| compound | case | theory | remark | result |
|---|---|---|---|---|
| initially bare In0.5Ga0.5As(110), after adsorbing 5.5 Cl per nm² | 1.46 nm² cell | r2SCAN+rVV10 | a rebuilt layer, which a real surface needn't reach; the alloy is an ordered stand-in; this method missed its lab check on level shifts | vacuum-level shift ΔE$_{vac}$ from the unmodified surface, with the slab-interior potential as reference 1.62 eV |
| otherwise clean (110)-oriented GaSb surface | reaction CH3* → CH2* + H* (decomposition of an adsorbed fragment; the group's H moves to a surface Ga atom that is two bonds from its site, and its C atom bonds to a surface Sb atom that is bonded to its site) at two bonded surface atoms (Ga-CH3 and Sb-H), surface cell area 1.58 nm² | HSE06-D3(BJ)//r2SCAN+rVV10 | r2SCAN+rVV10 missed its lab check on barriers; a structure isn't fully relaxed | ΔE‡ 3.38 eV; reverse activation barrier E$_a$(rev) 2.10 eV |
| amorphous multicomponent oxide with In, Ga and Zn cations in a mole ratio of 1:1:2 | O atom (bonded to 2 In and 2 Zn; 3.69 Å from the defect) at interstitial H (charge -1; as H on metal; nearest metals Ga at 1.7 Å, Zn at 1.8 Å, Zn at 2.3 Å, Ga at 2.4 Å and Ga at 3.5 Å) | r²SCAN | such values missed their lab check; a learned potential made the glass; usually not the lowest form at this charge | ¹⁷O quadrupolar coupling constant C_Q 1.88 MHz; EFG asymmetry parameter η 0.64 |
| B on Si's site with added H near the interface of pseudomorphic Si0.75Ge0.25 on Si(001) | z = 3.4 Å into Si$_{0.75}$Ge$_{0.25}$, with z = 0 at interface 1 | r²SCAN | one site in one model; not checked against measurements | binding energy of H referenced to interstitial H (8.3 Å into Si$_{0.75}$Ge$_{0.25}$), Fermi energy at the VBM of Si$_{0.75}$Ge$_{0.25}$, positive = bound 0.83 eV; binding energy (positive if bound) relative to interstitial H 8.3 Å into the Si$_{0.75}$Ge$_{0.25}$, Fermi level at mid-gap of Si$_{0.75}$Ge$_{0.25}$ 0.77 eV; hydrogen binding energy (> 0 if bound) relative to the interstitial 8.3 Å within Si$_{0.75}$Ge$_{0.25}$, E$_F$ at the CBM of Si$_{0.75}$Ge$_{0.25}$ 0.20 eV |